Computed values

Q: What does r2SCAN+rVV10 give for the etch step (*O)3SiF + H2S(g) → (*O)2SiF(SH) + *OH (H2S breaking the Si-O back bond) on α-cristobalite SiO2(101) surface with 4.9 single silanols/nm² (lateral cell size: 1.63 nm²)?
A: The energy of the highest occupied state of the initial slab, referenced to vacuum is -8.21 eV, the slab LUMO energy vs. vacuum before the reaction step is -1.53 eV and the transition-state shift in the cell's outward dipole moment, referenced to the surface before the step is 0.02 e Å.

Task: estimate the r2SCAN+rVV10 result for HF-covered Si(111):H (one H atop each top-layer Si atom, 0.9 adsorbed HF per nm²) (in-plane supercell area: 1.15 nm2) (remark: a rebuilt layer, which a real surface needn't reach; this method missed its lab check on level shifts).
Answer: E_HOMO of the slab (vs. vacuum level) -5.32 eV and CBM of the slab vs. vacuum -3.98 eV